{"compound": "tetragonal Sr2TiO4(001)/cubic LiF(100) interface", "method": "r2SCAN+rVV10", "work of separation [J/m²]": 0.656, "shortest distance across [Å]": 1.93, "interface dipole [eV]": -0.757}
{"compound": "ErIr2Pt", "space_group": "#123", "system": "(212) facet", "method": "DFT-PBEsol", "work function [eV]": 4.30}
{"compound": "cubic MgCu2(100)/cubic CaO(100) interface", "method": "r2SCAN+rVV10", "remark": "this method failed a lab check: work of separation", "work of separation [J/m²]": 1.22}
{"compound": "Pt2Ge/BeTe(110) metal-semiconductor junction", "method": "DFT-r2SCAN", "interface energy [J/m²]": 0.703}
{"compound": "Ti3SiC2/InAlP2(110) metal-semiconductor junction", "method": "r2SCAN with HSE06 band edges", "remark": "this method failed a lab check: a barrier's change between two contacts on one III–V crystal; this method failed a lab check: a barrier's change between two nitrides or other such compounds on Si or Ge", "electron barrier [eV]": 0.800, "hole barrier [eV]": 1.43}
{"compound": "GaAsSb (Sb fraction 0.8125)/AlAs heterojunction, pseudomorphic on In0.3375Al0.6625As(110)", "method": "HSE06 with spin–orbit coupling", "electron barrier from the first layer into the second [eV]": 0.0770, "hole barrier from the first layer into the second [eV]": 1.31, "calculated first layer's gap [eV]": 0.486, "calculated second layer's gap [eV]": 1.88}
{"compound": "cubic KMgF3(100) deposited on cubic ZrOS(110), coincidence cell 3", "method": "r2SCAN+rVV10 with HSE06 band edges", "valence offset (film less substrate) [eV]": -3.53, "conduction offset (film less substrate) [eV]": 2.78}
{"compound": "Pm-3m TiTc(110) on F-43m ZnS(110)", "method": "r2SCAN+rVV10", "shortest distance across [Å]": 2.39, "interface dipole [eV]": 0.272}
{"compound": "film of Mg(0001) on MgF2(101)", "method": "r2SCAN+rVV10 with HSE06 band edges", "electron barrier [eV]": 2.09}
{"compound": "tetragonal Sr2TiO4(001)/cubic SrTiO3(100) interface", "method": "r2SCAN+rVV10", "work of separation [J/m²]": 3.00, "shortest distance across [Å]": 1.94, "interface dipole [eV]": -2.79}
{"compound": "Fm-3m Co2MnSn(111) on F-43m ZnS(111)A", "method": "r2SCAN+rVV10", "shortest distance across [Å]": 2.12, "interface dipole [eV]": 0.216}
{"compound": "V3Si/InAlAs2(001) metal-semiconductor junction", "method": "DFT-r2SCAN", "interface energy [J/m²]": 1.21}